According to DFT (r2SCAN), Pt4SO3 (space group I-42m) has a bulk modulus K of 186 GPa.

According to DFT (PBEsol), ordered Sn0.2Si0.3Ge0.5 (space group R3m) has a bulk modulus K of 65 GPa.

According to hybrid DFT (HSE06), Sn2GeSi9 (space group P3m1) has a bulk modulus K of 82 GPa.

According to DFT (PBEsol), InAlPSb (space group P2_1/m) has a bulk modulus K of 46 GPa.